## RhPt2CuNi4 (No. 139)
DFT (r2SCAN) results
ρ: 13.19 g/cm3
average nearest-neighbor distance ⟨dNN⟩: 2.589 Å
unit-cell parameter a: 5.260 Å
lattice parameter c: 7.202 Å
mean bond length at the Cu site for 12-fold coordination: 2.602 Å
mean bond length at the Ni site for 12-fold coordination: 2.602 Å

## tetragonal SiS2 (I-42d), In substituting for Si, 1 in 16
DFT (r2SCAN) results
substitution energy E_sub: 1.87 eV